Calculated properties

Calculations on Al on Zr's site next to Ta on Hf's site in HfZrO4 (space group Pc) (polar orthorhombic phase, Hf and Zr in alternate (001) planes, charge +1, spin 1/2, about C1 symmetry, nucleus: Ta with 7 O at 1.93 to 2.22 Å, part of the defect, 3.25 Å from the atom with the most spin) with HSE06 hybrid DFT (remark: transition-metal guests' couplings missed their lab check; a lower, rearranged state exists; the isotropic part lacks core polarization; in a test radical the isotropic part was over 25% off the all-electron value) yield a dipolar hyperfine coupling constant of ¹⁸¹Ta (T in A∥ = a_iso + 2T) of 0.32 MHz. With DD-PBE0 on HSE06 geometries, we obtain for the (Au(Si) + Bi(Si)) complex in silicon (charge +1, spin 3/2, about C3v symmetry, nucleus: Si with 3 Si at 2.34 Å and 1 Au at 2.41 Å, 2.41 Å from the atom with the most spin, mean of 3 alike) (remark: the ground state is unsure) a Voronoi spin population of the atom of 0.264 electrons. Calculations on an N atom (in C4H13HfN2O; bonded to 2 C and Hf; accepting an H bond from O; one of 2 alike) of the adsorbed product of the step O-Hf(NMe2)3* + H2O → O-Hf(NMe2)2(OH)* + HNMe2 (earlier: Hf(NMe2)4 binds at O-H and loses NMe2 as HNMe2) on hydroxylated hexagonal La2O3(0001) with a surface OH concentration of 10.0 × 10¹⁴ cm⁻² (coverage 0.83 per nm²) with HSE06 ΔSCF on r2SCAN+rVV10 geometries (remark: not checked against measurements; one of several forms of this termination; the surface is metastable, as it has a lower form; the product may have lower forms; a little less sure, as it converged slowly) yield a core-level shift (CLS) of N 1s referenced to the N atom with 2 C and one Hf as nearest neighbors in an isolated Hf(NMe2)4 molecule of -2.03 eV. Calculations on a supported Pd_4 cluster on bare RuO2(110) (unreacted with the surface) with RPBE (remark: the same calculation in r2SCAN+rVV10 missed its lab check; the slab's magnetism may be an artefact) yield an E(heaped or upright) − E(flat-lying) of 0.11 eV. Calculations on *BH3 → *BH2 + *H on Ru(10-15) predosed with boron to 11.8 atoms nm⁻² (1.35 nm² cell) with harmonic transition-state theory on rev-vdW-DF2 (remark: this method missed its lab check on clean surfaces' barriers) yield a log10 of the forward rate constant in s⁻¹ at 200 °C of 11.9, a log10 of the forward rate constant in s⁻¹ at 300 °C of 12.2, a log10 of the forward rate constant in s⁻¹ at 400 °C of 12.4, a log₁₀(k_−1/s⁻¹), reverse step, per site with θ = 1 for each reacting adsorbate, T = 300 °C of 10.1 and a common logarithm of the reaction probability per molecule striking the surface from the gas at 300 °C of 0.0. Calculations on Gd on Mg's site in Mg3CdTe4 (space group P-43m) (an ordered alloy, with the pure elements as reservoirs) with r2SCAN+rVV10 with HSE06 band edges (remark: the guest's 4f shell is frozen; not checked against measurements) yield a defect formation energy with EF halfway between the VBM and CBM of -0.64 eV and an equilibrium charge state for a mid-gap Fermi level of 1 e. With r2SCAN meta-GGA, we obtain for m-phase Hf0.5Zr0.5O2 (P21/c) containing zinc at 6.25% and tungsten at 6.25% of all cations (stress-free, one quasi-random Hf14Zr14Zn2W2O64 cell) (remark: not checked against measurements) a ΔE vs. Pca2_1 of -49.0 meV per formula unit. Calculations on the mean spectrum of 64 random O atoms in amorphous ternary oxide containing indium and gallium in a mole ratio of 1 to 5 (defect-free, 1 eV broadening, energy scale calibrated to ZnO's measured peak) with r2SCAN with a full core hole (remark: such values missed their lab check; a learned potential made the glass) yield an O K-edge absorption onset at a cross section of 0.25 Mb of 532.60 eV, an absorption-weighted mean photon energy ⟨E⟩ at the O K edge from 528 to 548 eV of 538.85 eV and a X-ray energy at which the O K-edge absorption has its only peak of 534.6 eV.